Computed values

DFT-r2SCAN predicts that VWO<sub>5</sub> (Pmm2) has a magnetization M of 0.10 μB/atom. PBE+D3(BJ) predicts that VBrCl (Cm) (under uniaxial strain of -0.5% in the [100] direction) has a magnetization M of 0.00 μB/atom. DFT-PBE predicts that Cr<sub>2</sub>CGe MAX phase (P6<sub>3</sub>/mmc) has a magnetization M of 0.09 μB/atom. DFT-r2SCAN gives Ba<sub>5</sub>CoPb<sub>3</sub>O<sub>12</sub> (Cm) a magnetization M of 0.14 μB/atom. WC predicts that Ba<sub>2</sub>CaOsO<sub>6</sub> (Fm-3m) ((111) plane strained biaxially by +0.5%) (remark: not the ground state) has a magnetization M of 0.16 μB/atom. DFT-PBEsol gives a two-dimensional crystal of VSnS<sub>4</sub> (in-plane uniaxial ε = -2%, ⊥ shortest lattice translation) a magnetization M of 0.11 μB/atom. RPBE predicts that CoZrF<sub>6</sub> (Fm-3m) (at the lattice parameters of CrZrF<sub>6</sub>) has a magnetization M of 0.38 μB/atom. DFT-PBE predicts that Zr<sub>3</sub>V<sub>2</sub>Ge<sub>3</sub> (P6<sub>3</sub>/mcm) has a magnetization M of 0.00 μB/atom. DFT (LDA) predicts that CrSSe (P3m1) ((0001) plane strained biaxially by -1.5%) has a magnetization M of 0.70 μB/atom. DFT-PBE predicts that BaLaRu<sub>2</sub>O<sub>6</sub> (Fm-3m) has a magnetization M of 0.31 μB/atom. DFT-PBE gives KFe<sub>2</sub>As<sub>2</sub> (I4/mmm) a magnetization M of 0.30 μB/atom. DFT-PBE predicts that HfVSe<sub>4</sub> (P-3m1) ((0001) plane strained biaxially by +2%) has a magnetization M of 0.19 μB/atom. DFT-PBEsol gives MnFePtCo (P4mm) (+2.4% biaxial strain in the (100) plane, other dimensions held) (remark: doubtful) a magnetization M of 0.00 μB/atom. DFT (LDA) gives rhombohedral BiFeO<sub>3</sub> (R3c) (under uniaxial strain of +3% in the [0001] direction) (remark: not the ground state) a magnetization M of 0.87 μB/atom. Measurements on BiFeO3 (perovskite) find a saturation moment per atom of 0.01 μB (in a saturating field, 5 K, weak ferromagnetism of canted antiferromagnet, epitaxial film, SQUID magnetometry). rVV10 predicts that MnCoNiPb (F-43m) has a magnetization M of 1.30 μB/atom. DFT-PBE predicts that CaCdFe4O8 (R3m) (on the lattice of CaZnFe4O8) has a magnetization M of 0.57 μB/atom. DFT-PBEsol predicts that CrTaO<sub>4</sub> (I4<sub>1</sub>md) ((001) plane strained biaxially by +2%) has a magnetization M of 0.50 μB/atom. DFT-HSE06 gives MgCr<sub>2</sub>S<sub>4</sub> (Fd-3m) (at the lattice parameters of CdCr<sub>2</sub>S<sub>4</sub>) a magnetization M of 0.86 μB/atom. DFT-PBE gives Rb<sub>2</sub>Mn<sub>3</sub>GeAs<sub>4</sub> (C222) a magnetization M of 0.50 μB/atom. WC gives LaAgV2O6 (P4/mmm) (at 8 GPa) a magnetization M of 0.12 μB/atom. DFT-r2SCAN gives MnFe2Pd4Ni5 (Pmm2) a magnetization M of 1.26 μB/atom. rev-vdW-DF2 predicts that MoReSe<sub>4</sub> (P-6m2) has a magnetization M of 0.06 μB/atom. rev-vdW-DF2 predicts that GeMo<sub>2</sub>SnTe<sub>6</sub> (R3) ((0001) plane strained biaxially by -1.5%) has a magnetization M of 0.41 μB/atom. DFT-PBEsol gives Ca<sub>2</sub>CrO<sub>4</sub> (I4/mmm) ((001) plane strained biaxially by +3%, remaining dimensions unchanged) a magnetization M of 0.28 μB/atom. PBE+U predicts that GdNiHg<sub>2</sub>Ga<sub>2</sub> (Cmcm) has a magnetization M of 1.21 μB/atom. DFT-PBEsol predicts that GeVCSn (P-4m2) has a magnetization M of 0.24 μB/atom. DFT-PBEsol predicts that LiFeF<sub>4</sub> (I4<sub>1</sub>/amd) (5 GPa) (remark: not the ground state) has a magnetization M of 0.83 μB/atom. DFT-PBEsol gives Fe<sub>7</sub>Co (Im-3m) ((001) plane strained biaxially by +2.4%, remaining dimensions unchanged) a magnetization M of 2.29 μB/atom. DFT-PBEsol predicts that Mn2GaAlGe2 (P4mm) (-0.8% biaxial strain in the (110) plane) has a magnetization M of 0.56 μB/atom. DFT-PBE predicts that AlMoCo6 (P-6m2) (+1.6% biaxial strain in the (11-20) plane) has a magnetization M of 0.62 μB/atom. PBE+D3(BJ) gives ordered VSe<sub>0.5</sub>Te<sub>1.5</sub> (P3m1) a magnetization M of 0.28 μB/atom. DFT (LDA) gives CaMnSnO4 (Imma) (+3% uniaxial strain along [100]) a magnetization M of 0.69 μB/atom.